DFT results

| formula | symmetry | functional | result |
|---|---|---|---|
| Zr3Bi2 | R-3m | OFR2 | density of states within about 0.2 eV of the Fermi level 0.789 states/eV per atom |
| ordered RbIn2I0.5Cl0.5Br2 | Cmmm | r2SCAN+SOC | electron effective mass 0.38 m_e |